* hafnium zirconate (Pc, no. 7), Co substituting for Hf (CoHf), polar orthorhombic phase, Hf and Zr in alternate (001) planes, charge -3, spin 1, about C1 symmetry, nucleus: O with 2 Zr at 1.97 to 2.04 Å, 1 Co at 2.02 Å and 1 Hf at 2.88 Å, 2.02 Å from the atom with the most spin: PBEsol on HSE06 geometries isotropic ¹⁷O HFCC -11.4 MHz, anisotropic ¹⁷O hyperfine coupling constant b (A∥ = a + 2b) -2.95 MHz, N↑ − N↓ in the atom's Voronoi cell 0.021 electrons
* O dangling bond (backed by one Si) with added H near the interface of SiO2 on Si(001) under 1.5% biaxial compression, 5.4 Å into the a-SiO2 from interface 1: HISS (remark: one site in one model; a lower structure may be missing; the same calculation in HSE06 missed its lab check) Eb(H) at constant q = 0 (vs. free H atom, Eb > 0 means bound) 5.48 eV, binding energy Eb with respect to a free H atom (EF at the Si VBM, Eb > 0 if bound) 5.48 eV